First-principles data

With MS2, we obtain for ZnTe (space group #160) a computed smallest direct gap of 1.516 eV. Experiment gives ZnTe (cubic, F-43m) a band gap of 2.28 eV (300 K, direct).

Calculations on KRbLaSbSe4 (space group #10) with GGA-PBEsol yield an average high-frequency dielectric constant of 7.356, a directionally averaged long-wavelength refractive index of 2.712 and a softest optical mode frequency at q = 0 (negative if unstable) of 13.08 1/cm.

With PET-OMat-S (machine-learned potential), we obtain for Ca2Sn4SeS5 (space group #65) a highest zone-center phonon frequency of the computed cell of 208.1 1/cm.

With GW (G0W0 from r2SCAN), we obtain for Rb4Li2BiSb (space group Amm2) (-1.5% uniaxial strain along [001]) a computed E_gap of 1.39 eV.

Calculations on TaS2F (space group Imma) with r²SCAN yield an average volume per atom of 23.1 Å^3/atom.

Calculations on Hf2PdSi2 (space group Immm) (at 1.5 GPa) with r²SCAN yield a softest optical mode frequency at q = 0 (negative if unstable) of 120.3 1/cm.

With r²SCAN, we obtain for LiAgAl2Te2Se2 (space group #5) an average volume per atom of 26.7 Å^3/atom.

Calculations on LiCdSeCl (space group #160) (cell parameters taken from LiMgSeCl) with HSE yield a computed smallest direct gap of 2.638 eV.

Calculations on WSn (space group #139) with HSE yield a computed E_gap of 0.00 eV.

Calculations on RbIrF6 (space group #166) with GGA-PBEsol (remark: without LO-TO splitting) yield a highest-frequency Γ mode without LO–TO splitting of 649 1/cm.

Calculations on hcp Co (space group #194) with mBEEF (remark: doubtful) yield a mean Fermi velocity ⟨v_F⟩ of 3.659 10⁵ m/s.

Calculations on K2PdCl4 (space group #123) with GGA-PBEsol yield a unit-cell edge length a of 6.960 Å, a ρ_calc of 2.756 g/cm³ and a ⟨d_NN⟩ of 2.554 Å. Experiment gives it a = 7.054, c = 4.108 Å (tetragonal) and a density of 2.67 g/cm³ (298 K).

With GGA-PBEsol, we obtain for SnPbScI7 (space group Cm) (remark: without LO-TO splitting) a highest-frequency Γ mode without LO–TO splitting of 229 1/cm.

Calculations on KTlCu2Cl4 (space group I222) with GGA-PBEsol yield a computed E_gap of 2.54 eV.

Calculations on Au2AgPdIn2 (space group #115) with HSE yield an average volume per atom of 21.5 Å^3/atom.

With r²SCAN, we obtain for tetragonal SrRuO3 (space group #140) (under biaxial strain of -0.5% in the (110) plane) a unit-cell edge length a of 5.510 Å, a unit cell dimension c of 7.937 Å, a ρ_calc of 6.524 g/cm³, a ⟨d_NN⟩ of 2.092 Å, a min. O–1NN distance of 1.971 Å and a longest O bond length in the first coordination shell of 1.986 Å. As measured, unstrained SrRuO3 (orthorhombic perovskite, Pnma) has a density of 6518 kg/m³.

With r²SCAN, we obtain for RbTlSe (space group #160) an average volume per atom of 37.6 Å^3/atom.

Calculations on YZrSnC (space group #164) with HSEsol yield a softest optical mode frequency at q = 0 (negative if unstable) of 59.98 1/cm.

Calculations on In3GaAl2N6 (space group P3m1) with optPBE-vdW yield a computed E_gap of 0.42 eV.

With WC, we obtain for NbNiB (space group #189) (remark: doubtful: it includes the strain energy of another functional's geometry) a formation energy per atom of -0.56 eV/atom.

With GGA-PBEsol, we obtain for GeSe2 (space group I-42d) (+3% biaxial strain in the (110) plane, other dimensions held) a softest optical mode frequency at q = 0 (negative if unstable) of 41.96 1/cm, an average high-frequency dielectric constant of 7.641 and a directionally averaged long-wavelength refractive index of 2.764. As measured, unstrained GeSe2 (phase not stated) has a refractive index of 2.65 (at 589 nm, least principal value).

Calculations on Mg2Pt (space group #15) with HISS yield an average volume per atom of 16.7 Å^3/atom.

With MS-PBEl, we obtain for Ba2PdAuP2 (space group #187) (at 2 GPa) an average volume per atom of 24.5 Å^3/atom.

Calculations on Zn5S3SeTe (space group #44) with PET-OMAD-S (machine-learned potential) yield a softest optical mode frequency at q = 0 (negative if unstable) of 47.90 1/cm, a mean κ_lat (T = 300 K) of 11.10 W/(m·K) and a directionally averaged lattice thermal conductivity at 300 K without isotope scattering of 11.56 W/(m·K).